Computed values

Crystal  System  Functional  Remark  Reaction energy of the ligand's uptake [eV]
α-AlF3 (11-20) surface  reaction Al(py)* + pyridine(g) → Al(py)2* (py = pyridine) at a top Al atom (originally bonded to 5 F), cell area 1.39 nm²  ωB97M-V//r2SCAN+rVV10  not checked against measurements; a state may be metastable  -1.58
fluorinated m-ZrO2(-111) with 18.0 F/nm²  reaction Zr(hfac)2* + F* + Hhfac(g) → Zr(hfac)3* + HF(g) at a top Zr atom (originally bonded to 6 F; already out on the surface, 6.4 Å from its lattice site), after surface restructuring, in a cell of 1.33 nm²  RPBE//r2SCAN+rVV10  not checked against measurements; crowded by its periodic images; the surface has many rebuilt forms, and lower ones may exist; the surface is metastable, as it has a lower form  1.26
ZrF4 in amorphous form  reaction ZrH3* + F* + SiH4(g) → ZrH4* + SiH3F(g) at a top Zr atom (originally bonded to 6 F), cell area 1.39 nm²  r2SCAN+rVV10  not checked against measurements; one site of one small amorphous model  0.96
ZnF2 (110) surface  reaction Zn* + F* + Hacnac(g) → Zn(acnac)* + HF(g) (acnac = 4-iminopent-2-en-2-olate) at a top Zn atom (originally bonded to 5 F), cell area 1.65 nm²  r2SCAN+rVV10  not checked against measurements  -0.63
5-fold site on the CrF3(01-12) surface  reaction Cr* + F* + Hhfac(g) → Cr(hfac)* + HF(g) at a top Cr atom (originally bonded to 5 F), cell area 1.27 nm²  r2SCAN+rVV10  not checked against measurements  -1.61
HfOF2 in amorphous form  reaction HfI2* + F* + SiI4(g) → HfI3* + SiFI3(g) at a top Hf atom (originally bonded to 6 F), cell area 1.39 nm²  HSE06-D3(BJ)//r2SCAN+rVV10  not checked against measurements; a state may be metastable; one site of one small amorphous model  -0.14
CaF2(111)  reaction Ca(Me2amd)* + F* + H(Me2amd)(g) → Ca(Me2amd)2* + HF(g) (Me2amd = N,N'-dimethylacetamidinate) at a top Ca atom (originally bonded to 7 F), 1.52 nm² cell  rev-vdW-DF2//r2SCAN+rVV10  not checked against measurements; a state may be metastable  1.22
pristine β-Ga2O3(010)  reaction Ga(hfac)* + Hhfac(g) → Ga(hfac)2* + H* (on O) at a top Ga atom (originally bonded to 3 O), cell area 1.37 nm²  ωB97M-V//r2SCAN+rVV10  not checked against measurements; a state may be metastable; crowded by its periodic images; the surface is metastable, as it has a lower form  -2.35
GaF3(01-12) (6-fold coordinated site)  reaction Ga* + F* + Si(CH3)3(OCH3)(g) → Ga(OCH3)* + SiF(CH3)3(g) at a top Ga atom (originally bonded to 6 F), cell area 2.01 nm²  ωB97M-V//r2SCAN+rVV10  not checked against measurements; a state may be metastable  -0.80
CuCl (110) surface  reaction Cu* + Cl* + Htfac(g) → Cu(tfac)* + HCl(g) (tfac = trifluoroacetylacetonate) at a top Cu atom (originally bonded to 3 Cl), cell area 1.60 nm²  ωB97M-V//r2SCAN+rVV10  not checked against measurements; the whole slab distorted, so it may not be the real surface  0.70
HfF4(100) with one added HfF4 unit  reaction Hf(OCH3)2* + F* + CH3OH(g) → Hf(OCH3)3* + HF(g) at the added Hf atom (originally bonded to 6 F), cell area 1.52 nm²  RPBE//r2SCAN+rVV10  not checked against measurements  0.07
5-fold site on the ScF3(100) surface  reaction Sc(NMe2)2* + F* + Ga(NMe2)3(g) → Sc(NMe2)3* + GaF(NMe2)2(g) at a top Sc atom (originally bonded to 5 F), cell area 1.62 nm²  HSE06-D3(BJ)//r2SCAN+rVV10  not checked against measurements; a state may be metastable; includes a rearrangement of the surface  0.99